RbAgF3 [Pm-3m], started as Pm-3m / LDA / νH 0.377 / longitudinal sound speed in the polycrystalline material 4.543 km s⁻¹ / vt (polycrystal) 2.019 km s⁻¹ / θD from the mean sound velocity 272.5 K
Ag3Ni [Pm-3m, cubic] / PBEsol / νH 0.373 / longitudinal sound speed in the polycrystalline material 4.211 km s⁻¹ / vt (polycrystal) 1.892 km s⁻¹ / θD from the mean sound velocity 257.3 K